Simulation summary

1. BaSn₂Te₃ (space group Pmc2₁, orthorhombic), neutral interstitial Te, 24 atoms/cell: DFT-r2SCAN largest shift of a host atom 1.556 Å
2. Hf₆O (space group P-31m, trigonal), neutral N in an interstitial position, 28 atoms/cell: DFT-r2SCAN largest shift of a host atom 0.033 Å